Formula & Case & Method & Remark & ¹⁷O quadrupolar coupling constant C_Q [MHz] \\
\hline
amorphous InGaZnO4 quenched at 270 K/ps & O atom (bonded to 3 In and 1 Zn at 1.98 to 2.41 Å), defect-free, quenched sample 6 & HSE06 on r²SCAN geometries & such values missed their lab check; a learned potential made the glass & -2.60 \\